Simulation summary

compound & symmetry & system & functional & remark & core-level Sb 3d binding-energy shift (relative to Sb on Si's site at charge +1) [eV] \\
\hline
diamond cubic Si & Fd-3m & Sb on Si's site next to interstitial N, charge +2, atom: Sb with 4 Si at 2.57 to 2.69 Å, part of the defect & PBEsol ΔSCF on r2SCAN geometries & such values missed their lab check, which had only other elements; one k-point can split like atoms by about 0.3 eV & 0.22 \\